crystal  system  method  remark  initial-state indium 1s core-electron binding energy minus its mean value in the film without defects [eV]  In 1s binding energy shift in the initial-state approximation, relative to the same atom without the defect [eV]
amorphous InGaZnO4  In atom (neighbours O at 2.07, 2.11, 2.25, 2.26, 2.27 and 2.29 Å; nearest metal Zn at 3.09 Å; 3.21 Å from the defect) at interstitial H (charge +1; as a hydroxyl; nearest metals Zn at 2.5 Å, In at 2.6 Å, Ga at 3.0 Å, In at 3.0 Å and In at 3.2 Å)  DFT (r2SCAN)  not checked against measurements; a learned potential made the glass; includes a lasting rearrangement of the glass; without the cell's charged background, about 0.2 eV higher per unit of positive charge; with the core hole its sign may differ  0.03  -0.35